First-principles data

When a C atom (bonded to 3 H and Al; one of 2 alike) of intact adsorbed AlMe2F on hydroxyl-terminated α-Al2O3(0001) at a bridging OH coverage of 15.3 nm⁻² (coverage 0.73 per nm²) is calculated with r²SCAN ΔSCF on r²SCAN+rVV10 geometries (remark: its lab check passed, but had no case like this), the C 1s binding energy (referenced to the vacuum level of the adsorbate-free surface, calibrated to one measured line) is 287.65 eV.
When an O atom (bonded to 3 Ga; 2.60 Å from the defect) at an O vacancy holding two H (charge 0; as two H on metals; the missing O was bonded to 3 Ga; nearest metals Ga at 1.8 Å, Ga at 1.8 Å, Ga at 2.5 Å, Ga at 3.1 Å and Ga at 3.5 Å) in amorphous Ga2O3 is calculated with r2SCAN (remark: not checked against measurements; a learned potential made the glass; with the core hole its sign may differ), the O 1s binding energy shift in the initial-state approximation, relative to the O mean in the pristine film is -0.07 eV and the initial-state ΔBE(O 1s) vs. the same atom without the defect is -0.09 eV.